Computed values

When Ti on Hf's site next to interstitial N in monoclinic HfO2 (space group P21/c) (charge +2, spin 1/2, about C1 symmetry, nucleus: Ti with 7 O at 1.88 to 2.22 Å and 1 N at 2.59 Å, part of the defect, 2.59 Å from the atom with the most spin) is calculated with r2SCAN on HSE06 geometries (remark: transition-metal guests' couplings missed their lab check; in a test radical the isotropic part was over 25% off the all-electron value), the isotropic ⁴⁷Ti hyperfine coupling a is -3.08 MHz and the axial ⁴⁷Ti hyperfine coupling b (A∥ = a + 2b) is -0.36 MHz.
We ran HSE on Cr on Ti's site in rutile TiO2 (space group P42/mnm) (charge 0, spin 1, about C2 symmetry, nucleus: Ti with 6 O at 1.92 to 2.05 Å, 3.52 Å from the atom with the most spin, mean of 4 alike) (remark: hardly checked against measurements for such a metal) and found that its isotropic ⁴⁷Ti hyperfine coupling a is -0.62 MHz and its axial ⁴⁷Ti hyperfine coupling b (A∥ = a + 2b) is -0.17 MHz.
When Ca$_\text{Al}$–Ti$_\text{Al}$ in wurtzite aluminum nitride (charge -1, spin 1/2, about Cs symmetry, nucleus: Ti with 4 N at 1.90 to 2.05 Å, part of the defect and with the most spin) is calculated with r2SCAN on HSE06 geometries (remark: transition-metal guests' couplings missed their lab check; much of the isotropic part may be the PAW potential's error; the orbital term is left out, and may be large; in a test radical the isotropic part was over 25% off the all-electron value), the isotropic ⁴⁷Ti hyperfine coupling a is 23.1 MHz.
When N on C's site next to Ti on Si's site in 4H-SiC (space group P63mc) (4H polytype, charge 0, spin 1/2, on the hexagonal site of C and the quasi-cubic site of Si, about Cs symmetry, nucleus: Ti with 3 C at 2.01 to 2.13 Å and 1 N at 2.11 Å, part of the defect and with the most spin) is calculated with DD-PBE0 on HSE06 geometries (remark: transition-metal guests' couplings missed their lab check; much of the isotropic part may be the PAW potential's error; the orbital term is left out, and may be large), the isotropic ⁴⁷Ti hyperfine coupling a is 30.1 MHz.